Calculated properties

compound & symmetry & system & functional & remark & Fermi level above E$_{V}$ at which the stable charge state changes between +2 and +1, with -2% biaxial strain in the (001) plane [eV] \\
\hline
beta-Ga$_{2}$O$_{3}$ & C2/m, No. 12 & chlorine-zinc pair (Cl$_{O}$–Zn$_{Ga}$), ground-state configuration in each charge state & DFT-HSE06 & the supercell may bias an open shell's anisotropy; a charge isn't stable at this strain; not checked against measurements & 0.535 \\